First-principles data

transition-state theory on rev-vdW-DF2//r2SCAN+rVV10 (no better than guessing on published processes) predicts that the initial uptake of (cyclopentadienyl)trimethoxohafnium after the inhibitor (dimethylamino)trimethylsilane (100 Pa; a full layer wherever it stays) on bare Cu(111) surface relative to amorphous SiO2 with 4.1 OH nm⁻² (precursor at 10 Pa) (remark: this method missed its lab check on sticking probabilities; first steps on ideal surfaces, not a film's selectivity; one patch of a glass that a learned potential made; the limits are for a further step that takes 1 s or no time; the slab has a lower form; this approach missed its lab check on selectivity; uptake on SiO2 is rough) has a lower limit of log10 of the uptake-rate ratio Cu(111)/SiO2 at 150 °C of 14.4, a lower limit of log10 of the uptake-rate ratio Cu(111)/SiO2 at 250 °C of 10.2, an upper bound on log10 of the uptake-rate ratio, Cu(111) to SiO2, at 150 °C of 15.6 and an upper bound on log10 of the uptake-rate ratio, Cu(111) to SiO2, at 250 °C of 13.2.